Calculated properties

According to Boltzmann equation in r2SCAN+rVV10, with Be's mass set to 24.3, zinc-blende beryllium selenide (space group #216) (temperature: 300, mass of: Be, mass: 24.3) has an average lattice thermal conductivity at 300 K (BTE, r2SCAN) with the atomic mass of one element changed of 67.40 W/mK, a lattice thermal conductivity along the most conductive direction at 300 K (BTE, r2SCAN, atomic mass of one element changed) of 67.40 W/mK, a lattice thermal conductivity along the least conductive direction at 300 K (BTE, r2SCAN, one element's atomic mass modified) of 67.40 W/mK, a κL,max/κL,min at 300 K (r²SCAN, BTE, mass of one element modified) of 1.00, a κ_lat (avg., isotopically pure, 300 K, r2SCAN-BTE, mass of one element modified) of 79.26 W/mK and a mean relative phonon linewidth at 300 K (BTE, r2SCAN, one element's mass changed) of 0.35 %.

According to Boltzmann equation in r2SCAN, with Ga's mass set to 27, CuAu-ordered Ga0.5Al0.5N (temperature: 300, mass of: Ga, mass: 27.0) has an average lattice thermal conductivity at 300 K (BTE, r2SCAN) with the atomic mass of one element changed of 236.57 W/mK, a lattice thermal conductivity along the most conductive direction at 300 K (BTE, r2SCAN, atomic mass of one element changed) of 239.83 W/mK, a lattice thermal conductivity along the least conductive direction at 300 K (BTE, r2SCAN, one element's atomic mass modified) of 230.04 W/mK, a κL,max/κL,min at 300 K (r²SCAN, BTE, mass of one element modified) of 1.04, a κ_lat (avg., isotopically pure, 300 K, r2SCAN-BTE, mass of one element modified) of 247.00 W/mK and a mean relative phonon linewidth at 300 K (BTE, r2SCAN, one element's mass changed) of 0.20 %.

According to Boltzmann equation in r2SCAN, with Zn's mass set to 9, BeZnSnGeP4 (space group #82) (temperature: 300, mass of: Zn, mass: 9.0) has an average lattice thermal conductivity at 300 K (BTE, r2SCAN) with the atomic mass of one element changed of 36.83 W/mK, a lattice thermal conductivity along the most conductive direction at 300 K (BTE, r2SCAN, atomic mass of one element changed) of 38.17 W/mK, a lattice thermal conductivity along the least conductive direction at 300 K (BTE, r2SCAN, one element's atomic mass modified) of 34.15 W/mK, a κL,max/κL,min at 300 K (r²SCAN, BTE, mass of one element modified) of 1.12, a κ_lat (avg., isotopically pure, 300 K, r2SCAN-BTE, mass of one element modified) of 43.23 W/mK and a mean relative phonon linewidth at 300 K (BTE, r2SCAN, one element's mass changed) of 0.30 %.

At the Boltzmann equation in r2SCAN, with Pt's mass set to 118.7 level, Pt3SnO8 (space group #10) (temperature: 300, mass of: Pt, mass: 118.7) shows an average lattice thermal conductivity at 300 K (BTE, r2SCAN) with the atomic mass of one element changed of 38.41 W/mK, a lattice thermal conductivity along the most conductive direction at 300 K (BTE, r2SCAN, atomic mass of one element changed) of 46.96 W/mK, a lattice thermal conductivity along the least conductive direction at 300 K (BTE, r2SCAN, one element's atomic mass modified) of 33.00 W/mK, a κL,max/κL,min at 300 K (r²SCAN, BTE, mass of one element modified) of 1.42, a κ_lat (avg., isotopically pure, 300 K, r2SCAN-BTE, mass of one element modified) of 39.24 W/mK and a mean relative phonon linewidth at 300 K (BTE, r2SCAN, one element's mass changed) of 0.52 %.

According to Boltzmann equation in r2SCAN, with Y's mass set to 27, YAl(BO3)2 (space group #148) (temperature: 300, mass of: Y, mass: 27.0) has an average lattice thermal conductivity at 300 K (BTE, r2SCAN) with the atomic mass of one element changed of 16.27 W/mK, a lattice thermal conductivity along the most conductive direction at 300 K (BTE, r2SCAN, atomic mass of one element changed) of 17.59 W/mK, a lattice thermal conductivity along the least conductive direction at 300 K (BTE, r2SCAN, one element's atomic mass modified) of 13.61 W/mK, a κL,max/κL,min at 300 K (r²SCAN, BTE, mass of one element modified) of 1.29, a κ_lat (avg., isotopically pure, 300 K, r2SCAN-BTE, mass of one element modified) of 16.38 W/mK and a mean relative phonon linewidth at 300 K (BTE, r2SCAN, one element's mass changed) of 1.21 %.

According to Boltzmann equation in r2SCAN, with S's mass set to 79, CuHg2InS4 (space group #121) (temperature: 300, mass of: S, mass: 79.0) (remark: without scattering by electrons) has an average lattice thermal conductivity at 300 K (BTE, r2SCAN) with the atomic mass of one element changed of 1.36 W/mK, a lattice thermal conductivity along the most conductive direction at 300 K (BTE, r2SCAN, atomic mass of one element changed) of 1.57 W/mK, a lattice thermal conductivity along the least conductive direction at 300 K (BTE, r2SCAN, one element's atomic mass modified) of 0.94 W/mK, a κL,max/κL,min at 300 K (r²SCAN, BTE, mass of one element modified) of 1.67, a κ_lat (avg., isotopically pure, 300 K, r2SCAN-BTE, mass of one element modified) of 1.36 W/mK and a κL along a at 300 K (BTE, r2SCAN, one element's mass modified) of 1.57 W/mK.

According to Boltzmann equation in r2SCAN, with K's mass set to 85.5, KTaW2Si6N12 (space group #189) (temperature: 300, mass of: K, mass: 85.5) has an average lattice thermal conductivity at 300 K (BTE, r2SCAN) with the atomic mass of one element changed of 80.47 W/mK, a lattice thermal conductivity along the most conductive direction at 300 K (BTE, r2SCAN, atomic mass of one element changed) of 119.85 W/mK, a lattice thermal conductivity along the least conductive direction at 300 K (BTE, r2SCAN, one element's atomic mass modified) of 1.70 W/mK, a κL,max/κL,min at 300 K (r²SCAN, BTE, mass of one element modified) of 70.34, a κ_lat (avg., isotopically pure, 300 K, r2SCAN-BTE, mass of one element modified) of 86.62 W/mK and a mean relative phonon linewidth at 300 K (BTE, r2SCAN, one element's mass changed) of 0.25 %.

According to Boltzmann equation in r2SCAN, with S's mass set to 16, zinc-blende ZnS (temperature: 300, grain: 20, mass of: S, mass: 16.0) has an average lattice thermal conductivity at 300 K (BTE, r2SCAN) with the atomic mass of one element changed of 40.50 W/mK, a lattice thermal conductivity along the most conductive direction at 300 K (BTE, r2SCAN, atomic mass of one element changed) of 40.50 W/mK, a lattice thermal conductivity along the least conductive direction at 300 K (BTE, r2SCAN, one element's atomic mass modified) of 40.50 W/mK, a κL,max/κL,min at 300 K (r²SCAN, BTE, mass of one element modified) of 1.00, a κ_lat (avg., isotopically pure, 300 K, r2SCAN-BTE, mass of one element modified) of 46.44 W/mK and a mean relative phonon linewidth at 300 K (BTE, r2SCAN, one element's mass changed) of 0.60 %.

At the Boltzmann equation in r2SCAN, with Ge's mass set to 24.3 level, ilmenite-type magnesium metagermanate (space group #148) (temperature: 300, grain: 20, mass of: Ge, mass: 24.3) shows an average lattice thermal conductivity at 300 K (BTE, r2SCAN) with the atomic mass of one element changed of 21.54 W/mK, a lattice thermal conductivity along the most conductive direction at 300 K (BTE, r2SCAN, atomic mass of one element changed) of 23.09 W/mK, a lattice thermal conductivity along the least conductive direction at 300 K (BTE, r2SCAN, one element's atomic mass modified) of 18.44 W/mK, a κL,max/κL,min at 300 K (r²SCAN, BTE, mass of one element modified) of 1.25, a κ_lat (avg., isotopically pure, 300 K, r2SCAN-BTE, mass of one element modified) of 22.02 W/mK and a mean relative phonon linewidth at 300 K (BTE, r2SCAN, one element's mass changed) of 0.99 %.

According to Boltzmann equation in r2SCAN+rVV10, with Se's mass set to 32.1, sphalerite-type cadmium(II) selenide (temperature: 300, mass of: Se, mass: 32.1) has an average lattice thermal conductivity at 300 K (BTE, r2SCAN) with the atomic mass of one element changed of 9.03 W/mK, a lattice thermal conductivity along the most conductive direction at 300 K (BTE, r2SCAN, atomic mass of one element changed) of 9.03 W/mK, a lattice thermal conductivity along the least conductive direction at 300 K (BTE, r2SCAN, one element's atomic mass modified) of 9.03 W/mK, a κL,max/κL,min at 300 K (r²SCAN, BTE, mass of one element modified) of 1.00, a κ_lat (avg., isotopically pure, 300 K, r2SCAN-BTE, mass of one element modified) of 9.45 W/mK and a mean relative phonon linewidth at 300 K (BTE, r2SCAN, one element's mass changed) of 1.18 %.

According to Boltzmann equation in r2SCAN, with C's mass set to 3, LuZnAlC2 (space group #156) (temperature: 300, mass of: C, mass: 3.0) has an average lattice thermal conductivity at 300 K (BTE, r2SCAN) with the atomic mass of one element changed of 21.82 W/mK, a lattice thermal conductivity along the most conductive direction at 300 K (BTE, r2SCAN, atomic mass of one element changed) of 24.22 W/mK, a lattice thermal conductivity along the least conductive direction at 300 K (BTE, r2SCAN, one element's atomic mass modified) of 17.01 W/mK, a κL,max/κL,min at 300 K (r²SCAN, BTE, mass of one element modified) of 1.42, a κ_lat (avg., isotopically pure, 300 K, r2SCAN-BTE, mass of one element modified) of 22.79 W/mK and a mean relative phonon linewidth at 300 K (BTE, r2SCAN, one element's mass changed) of 0.72 %.

According to Boltzmann equation in r2SCAN, with As's mass set to 31, CaMg2AsP (space group #156) (temperature: 300, mass of: As, mass: 31.0) has an average lattice thermal conductivity at 300 K (BTE, r2SCAN) with the atomic mass of one element changed of 7.12 W/mK, a lattice thermal conductivity along the most conductive direction at 300 K (BTE, r2SCAN, atomic mass of one element changed) of 7.35 W/mK, a lattice thermal conductivity along the least conductive direction at 300 K (BTE, r2SCAN, one element's atomic mass modified) of 6.65 W/mK, a κL,max/κL,min at 300 K (r²SCAN, BTE, mass of one element modified) of 1.11, a κ_lat (avg., isotopically pure, 300 K, r2SCAN-BTE, mass of one element modified) of 7.28 W/mK and a mean relative phonon linewidth at 300 K (BTE, r2SCAN, one element's mass changed) of 1.21 %.